{"formula": "a-InGaZnO4 at a low density of 5.53 g/cm³", "case": "O atom (bonded to 1 In, 1 Ga and 1 Zn at 1.82 to 2.16 Å), pristine, quenched model 7", "xc": "LAK on r2SCAN geometries", "remark": "such values missed their lab check; a learned potential made the glass", "¹⁷O C_Q [MHz]": 4.98}